Computed values

crystal & symmetry & method & Im ε$_{inter}$ at ħω = 0.5 eV & Im ε$_{inter}$ at ħω = 0.75 eV & Im ε$_{inter}$ at ħω = 1 eV & Im ε$_{inter}$ at ħω = 1.25 eV & Im ε$_{inter}$ at ħω = 1.5 eV & Im ε$_{inter}$ at ħω = 2 eV \\
\hline
Sc$_{2}$CuAl$_{8}$ & P4/mmm & r2SCAN & 52 & 42 & 26 & 19 & 25 & 25 \\